Simulation summary

BaMnWO6(11-20) slab in P312, 5.1 Å slab / DFT (PBEsol) / E_vac − E_CBM 4.92 eV
In2Ga4AlSb7 in Imm2, neutral aluminum-on-indium antisite defect (AlIn), supercell size: 28 atoms, reference: pure elements / r2SCAN+SOC (remark: doubtful: it includes the strain energy of another functional's geometry) / energy of formation -0.09 eV
Mg8Ga in I4/mmm, gallium-site silicon (SiGa), sublattice concentration 1/8 / DFT (PBEsol) / substitution energy 0.36 eV
Zr3Ni4As2Sb2 in I-42m / DFT-LDA (remark: doubtful: it includes the strain energy of another functional's geometry) / E_form -0.63 eV per atom
RhCo3Ni2Al6(001) slab in C2/m, 12.2 Å slab / HSEsol / net spin moment 0.32 μB per atom
TaMoN2 in P2 / optB88-vdW / density of states within about 0.4 eV of the Fermi energy 0.399 states/eV per atom
Ti2Nb2CN3 in P4mm, nitrogen-site sulfur (SN) (site 3 of 3), sublattice concentration 1/12 / HSE06 hybrid DFT / density of states within about 0.4 eV of the Fermi energy 0.294 states/eV per atom
U3H2O10 in P-1, oxygen-site phosphorus (PO) (site 5 of 5), sublattice concentration 1/20 / DFT (PBEsol) / substitution energy 6.26 eV
GeSiO4(010) slab in Pc, 14.2 Å slab / r2SCAN meta-GGA / IP 8.31 eV
Ti4AlSb in C2/m, (110) surface, 3.4 Å film / r2SCAN meta-GGA / mean nearest-neighbor separation 2.627 Å / separation of the film's two opposite outermost atomic planes 2.000 Å / smallest interatomic separation 2.529 Å
Sc2ZnAl3 in R-3m, scandium-site hafnium (HfSc), sublattice concentration 1/8 / DFT-LDA (remark: doubtful: it includes the strain energy of another functional's geometry) / substitution energy 0.23 eV
La2Sc2Ge2N in I4/mmm / N12 (remark: doubtful: it includes the strain energy of another functional's geometry) / E_form -1.14 eV per atom